Computed values

RuFeO4 [P2_1/c] / r2SCAN meta-GGA / density 5.91 g/cm³ / energy above competing phases -3 meV/atom / cohesive energy 5.05 eV/atom
zirconium(IV) oxide (ZrO2) [P4/n] / r2SCAN meta-GGA / density 6.23 g/cm³ / energy above competing phases 48 meV/atom / cohesive energy 7.48 eV/atom; vs experimental value: ZrO2 (P21/c): cohesive energy = 7.59 eV per atom (atomization enthalpy at 298 K, from measured heats, thermochemical cycle); ZrO2 (phase not stated): density = 5.8 g/cm³ (ceramic, 298 K)
Cr4Si3 [P-1] / r2SCAN meta-GGA / density 5.62 g/cm³ / energy above competing phases 40 meV/atom / cohesive energy 4.18 eV/atom / states at Fermi level 0.45 per eV per atom
ordered CrSe0.5S0.5 [P-6m2] / r2SCAN meta-GGA / density 5.15 g/cm³ / energy above competing phases 47 meV/atom / cohesive energy 3.88 eV/atom / states at Fermi level 0.38 per eV per atom
Mn3B7O13I [F-43c] / r2SCAN+U / density 4.09 g/cm³ / energy above competing phases -27 meV/atom
Fe4NaSb12 [P4/mmm] / r2SCAN meta-GGA / density 6.13 g/cm³ / energy above competing phases 198 meV/atom / cohesive energy 2.81 eV/atom / states at Fermi level 0.46 per eV per atom
TaCo7O12 [R3] / r2SCAN+U / density 6.72 g/cm³
CuIr2Ta9 [P-3c1] / r2SCAN meta-GGA / density 17.04 g/cm³ / energy above competing phases 47 meV/atom / cohesive energy 7.80 eV/atom / states at Fermi level 0.74 per eV per atom
cupric tungstate (CuWO4) [P2/c] / r2SCAN+U / density 7.84 g/cm³ / energy above competing phases 9 meV/atom; vs experimental value: CuWO4 (P-1): density = 7.5 g/cm³ (298 K)
Ni3NaO6 [Pmm2] / r2SCAN+U+rVV10 / density 4.38 g/cm³ / energy above competing phases 69 meV/atom
NbVO4F2 [P31] / r2SCAN+rVV10 / density 4.08 g/cm³ / energy above competing phases 14 meV/atom / cohesive energy 6.00 eV/atom
Sn3GaAs5 [P3m1] / r2SCAN+rVV10 / density 6.10 g/cm³ / energy above competing phases 36 meV/atom / cohesive energy 3.32 eV/atom / states at Fermi level 0.21 per eV per atom